Formula & Space group & System & Theory & Median mean free path of heat-carrying phonons [nm] & Median velocity of the phonons responsible for heat conduction [km s⁻¹] & Median τ of heat-carrying phonons [ps] \\
\hline
tetragonal Zn$_{2}$SnGeAs$_{4}$ & I$\bar{4}$ & at 300 K & DFT (r2SCAN) & 230 & 2.4 & 80 \\
Sr3Y2UP6 & C2/m & at 600 K & r2SCAN+rVV10 & 40 & 2.6 & 15 \\
KFeBr3 & Pnma & at 300 K & r2SCAN+U+rVV10 & 8.5 & 1.6 & 4.8 \\
ZnCr2Se4 & Fd-3m & at 600 K & DFT (r2SCAN) & 56 & 2.5 & 18 \\
monoclinic Zn$_{3}$SeS$_{2}$ & Cc & at 300 K & DFT (r2SCAN) & 220 & 2.6 & 77 \\
tetragonal CrRhGeO$_{6}$ & P4$_{2}$nm & at 300 K & r2SCAN+U & 120 & 4.3 & 20 \\
cubic RhPTe & P2$_{1}$3 & at 300 K & DFT (r2SCAN) & 160 & 3.1 & 46 \\
hexagonal La$_{3}$AgGeS$_{7}$ & P6$_{3}$ & at 600 K & DFT (r2SCAN) & 12 & 2.3 & 6.0 \\
orthorhombic barium copper oxide BaCu$_{2}$O$_{3}$ & Cmmm & at 300 K & DFT (r2SCAN) & 21 & 2.9 & 8.1 \\
trigonal sodium hexachloromolybdate(III) & P$\bar{3}$1c & at 300 K & r2SCAN+U+rVV10 & 16 & 1.6 & 9.1 \\
rhombohedral Y$_{3}$O$_{3}$S & R$\bar{3}$ & at 300 K & DFT (r2SCAN) & 67 & 3.3 & 20 \\
anti-CdI2-type dititanium oxide & - & at 300 K & DFT (r2SCAN) & 47 & 4.1 & 10 \\